Within r2SCAN, NaAlSe2 (space group I-42d) is found to have a volumetric mass density of 3.298 g/cc, an average distance from each atom to its closest neighbor of 2.517 Å, an a-axis length of 6.598 Å, a lattice parameter c of 9.616 Å and a mean Na-site bond distance (CN = 4) of 2.897 Å.

Within PBEsol, SrWO4 (space group P2/c) is found to have a volumetric mass density of 6.754 g/cc, an average distance from each atom to its closest neighbor of 1.932 Å, an a-axis length of 5.369 Å, a b of 5.783 Å, a lattice parameter c of 5.332 Å and a conventional-cell β of 94.84 degrees. When SrWO4 (scheelite, I41/a) is measured, the density is 6.35 g/cm³ (calculated from X-ray cell).

Within PBEsol, TaVS5 (space group P-1) is found to have a volumetric mass density of 5.089 g/cc, an average distance from each atom to its closest neighbor of 2.254 Å, an a-axis length of 5.543 Å, a b of 6.802 Å, a lattice parameter c of 7.509 Å and a mean first-shell distance at the S site of 2.315 Å.

Within rVV10, Ti3S2Se3Te (space group P3m1) is found to have a volumetric mass density of 4.715 g/cc, an average distance from each atom to its closest neighbor of 2.543 Å, an a-axis length of 3.560 Å, a lattice parameter c of 18.36 Å and a mean Ti-site bond distance (CN = 6) of 2.576 Å.

Within r2SCAN, cubic BaF2 (space group Fm-3m) (+0.8% biaxial strain in the (110) plane) is found to have a volumetric mass density of 4.876 g/cc, an average distance from each atom to its closest neighbor of 2.679 Å, a minimum first-shell distance around Ba of 2.679 Å, a maximum distance from Ba to its first-shell neighbors of 2.695 Å and an ε⊥ (normal to the (110) plane) of -0.734 %. When unstrained BaF2 (fluorite, Fm-3m) is measured, the density is 4.886 g/cm³ (298 K, X-ray density).

Within r2SCAN, Cd2HgZn2Te5 (space group R3m) is found to have a volumetric mass density of 6.086 g/cc, an average distance from each atom to its closest neighbor of 2.729 Å, an a-axis length of 4.501 Å, a lattice parameter c of 55.71 Å and a mean Te-site bond distance (CN = 4) of 2.768 Å.

Within r2SCAN, In3AlAs4 (space group Pm) is found to have a volumetric mass density of 5.170 g/cc, an average distance from each atom to its closest neighbor of 2.550 Å, an a-axis length of 6.954 Å, a b of 4.230 Å, a lattice parameter c of 7.328 Å and a conventional-cell β of 90.05 degrees.

Zn4STe3 (space group Amm2) was studied in r2SCAN, where its volumetric mass density equals 5.358 g/cc, its average distance from each atom to its closest neighbor equals 2.497 Å, its a-axis length equals 4.206 Å, its b equals 8.408 Å, its lattice parameter c equals 11.86 Å and its mean Zn-site bond distance (CN = 4) equals 2.576 Å.

Hg4Cu (space group I4/mmm) was studied in r2SCAN, where its volumetric mass density equals 13.23 g/cc, its average distance from each atom to its closest neighbor equals 2.900 Å, its a-axis length equals 3.082 Å, its lattice parameter c equals 22.88 Å and its mean Hg-site bond distance (CN = 12) equals 3.212 Å.

Within HSE06, Ca6Se5 (space group C2/m) is found to have a volumetric mass density of 3.411 g/cc, an average distance from each atom to its closest neighbor of 2.953 Å, an a-axis length of 7.235 Å, a b of 12.53 Å, a lattice parameter c of 7.236 Å and a conventional-cell β of 109.5 degrees.

CsCl-type FeSi (+1% (110) biaxial strain) was studied in r2SCAN, where its volumetric mass density equals 6.797 g/cc, its average distance from each atom to its closest neighbor equals 2.356 Å, its minimum first-shell distance around Fe equals 2.356 Å, its maximum distance from Fe to its first-shell neighbors equals 2.385 Å and its ε⊥ (normal to the (110) plane) equals -0.821 %. Experiment gives unstrained FeSi (P213) a density of 6.1 g/cm³.

Within HSE06, Na3PS3 (space group R3m) is found to have a volumetric mass density of 2.056 g/cc, an average distance from each atom to its closest neighbor of 2.406 Å, an a-axis length of 10.04 Å, a lattice parameter c of 5.448 Å and a mean Na-site bond distance (CN = 14) of 3.440 Å.

Mg2Y3Li (space group P4/mmm) was studied in r2SCAN, where its volumetric mass density equals 3.265 g/cc, its average distance from each atom to its closest neighbor equals 3.284 Å, its a-axis length equals 3.773 Å, its lattice parameter c equals 11.51 Å and its mean Li-site bond distance (CN = 12) equals 3.449 Å.

SrCdS2O8 (space group R-3) was studied in r2SCAN, where its volumetric mass density equals 4.322 g/cc, its average distance from each atom to its closest neighbor equals 1.659 Å, its a-axis length equals 4.911 Å, its lattice parameter c equals 21.64 Å and its mean Cd-site bond distance (CN = 6) equals 2.304 Å.

Within r2SCAN, KZrNO5 (space group C2/c) is found to have a volumetric mass density of 3.749 g/cc, an average distance from each atom to its closest neighbor of 1.655 Å, an a-axis length of 6.806 Å, a b of 8.914 Å, a lattice parameter c of 7.379 Å and a conventional-cell β of 117.4 degrees.

Within r2SCAN, MnRh (space group Pm-3m) (+2.4% (110) biaxial strain) is found to have a volumetric mass density of 9.219 g/cc, an average distance from each atom to its closest neighbor of 2.608 Å, a minimum first-shell distance around Mn of 2.608 Å, a maximum distance from Mn to its first-shell neighbors of 2.680 Å and an ε⊥ (normal to the (110) plane) of -1.784 %.

Within HSE06, SrPbC4N4S4 (space group C2) is found to have a volumetric mass density of 3.186 g/cc, an average distance from each atom to its closest neighbor of 1.518 Å, an a-axis length of 10.10 Å, a b of 6.556 Å, a lattice parameter c of 8.298 Å and a conventional-cell β of 89.88 degrees.

Within r2SCAN, CdIn2SnAs4 (space group I-42m) is found to have a volumetric mass density of 5.551 g/cc, an average distance from each atom to its closest neighbor of 2.633 Å, an a-axis length of 6.127 Å, a lattice parameter c of 12.12 Å and a mean Sn-site bond distance (CN = 4) of 2.623 Å.

Within r2SCAN, Cd2MgZn3O6 (space group P1) is found to have a volumetric mass density of 5.715 g/cc, an average distance from each atom to its closest neighbor of 2.002 Å, an a-axis length of 5.705 Å, a b of 5.758 Å, a lattice parameter c of 5.807 Å and a mean O-site bond distance (CN = 4) of 2.048 Å.

LaCo2Ga (space group R-3m) was studied in r2SCAN, where its volumetric mass density equals 6.947 g/cc, its average distance from each atom to its closest neighbor equals 2.506 Å, its a-axis length equals 4.193 Å, its lattice parameter c equals 15.38 Å and its mean Co-site bond distance (CN = 10) equals 2.756 Å.

Within r2SCAN, CrSn2 (space group P6222) (remark: not the ground state) is found to have a volumetric mass density of 7.148 g/cc, an average distance from each atom to its closest neighbor of 3.078 Å, an a-axis length of 5.380 Å, a lattice parameter c of 8.046 Å and a mean Sn-site bond distance (CN = 10) of 3.105 Å.

Within HSE06, LiFeO2 (space group C2/m) is found to have a volumetric mass density of 4.332 g/cc, an average distance from each atom to its closest neighbor of 2.059 Å and a Li–neighbour distance averaged over the 6 closest atoms of 2.147 Å. In experiments on LiFeO2 (cubic, Fm-3m), the density is 4.368 g/cm³ (single crystal).

Mn2CoAl (space group F-43m) (-3% (110) biaxial strain) was studied in r2SCAN (remark: doubtful: the run may have ended in a false, metastable or unconverged electronic or spin state), where its volumetric mass density equals 6.579 g/cc, its average distance from each atom to its closest neighbor equals 2.472 Å, its minimum first-shell distance around Mn equals 2.467 Å and its maximum distance from Mn to its first-shell neighbors equals 2.580 Å.

Sc3Pd2Ga (space group P4/mmm) was studied in r2SCAN, where its volumetric mass density equals 6.367 g/cc, its average distance from each atom to its closest neighbor equals 2.853 Å, its a-axis length equals 3.354 Å, its lattice parameter c equals 9.680 Å and its mean Ga-site bond distance (CN = 14) equals 3.070 Å.